Calculated properties

Q: What does r2SCAN+U+rVV10 give for CuMnCl4 in P2/m?
A: The dNN(Cu–Cl) is 2.34 Å and the dNN(Mn–Cl) is 2.46 Å.

Task: estimate the DFT-r2SCAN result for monoclinic Mo9O26 in P2/c, No. 13.
Answer: dNN(Mo–O) 1.70 Å

Task: estimate the DFT-r2SCAN result for hafnium digermanide in Cmcm, No. 63.
Answer: Ge–Ge nearest-neighbor distance 2.58 Å and dNN(Hf–Ge) 2.76 Å

Task: estimate the DFT-r2SCAN result for InV2O5 in Cmcm, No. 63.
Answer: dNN(V–O) 1.84 Å and dNN(In–O) 2.08 Å